Q: What does r²SCAN give for an O atom (neighbours Ga at 1.91 Å (which has 4 O), Ga at 1.94 Å (4 O), In at 2.20 Å (5 O), Zn at 2.24 Å (4 O); 3.59 Å from the defect) at an O vacancy (charge 0; the missing O was bonded to 1 In, 1 Ga and 2 Zn; nearest metals Ga at 1.7 Å, Zn at 1.8 Å, Zn at 2.3 Å, In at 2.4 Å and Zn at 3.2 Å) in non-crystalline InGaZnO₄ (remark: not checked against measurements; a learned potential made the glass; with the core hole its sign may differ)?
A: The initial-state O 1s core-level shift (CLS) from the mean O binding energy in the defect-free film is 0.93 eV and the initial-state O 1s core-level binding energy shift relative to the same atom in the defect-free structure is 0.53 eV.

Q: What does r²SCAN give for the As_{Si}–Hᵢ center in α-quartz SiO₂ (net charge 0 e) (remark: such values missed their lab check)?
A: The initial-state O 1s core-level binding energy shift relative to the pristine crystal for an atom 3.7 Å from the defect center is 0.18 eV, the initial-state O 1s core-level binding energy shift relative to the pristine crystal for an atom 3.8 Å from the defect center is 0.08 eV, the initial-state O 1s core-level binding energy shift relative to the pristine crystal for an atom 4.2 Å from the defect center is 0.15 eV, the O 1s ΔBE (initial state, defective minus perfect crystal, 2-atom average at 4.3 Å from the defect center) is -0.24 eV and the initial-state O 1s core-level binding energy shift relative to the pristine crystal for an atom 4.4 Å from the defect center is 0.17 eV.